isolated slab with 6 metal-atom layers built from bulk P21/c ZrO2 in the (111) orientation, bare, 1 Ti replacing Zr per 49 Å² cell, dopants in the outermost cation layer of the film | LDA on r2SCAN+rVV10 geometries (remark: not checked against measurements) | solution energy (taking up rutile TiO2 and giving off monoclinic ZrO2): 0.010 eV per Ti | change on doping in the vacuum-level step (face near the dopants minus far face): 0.28 eV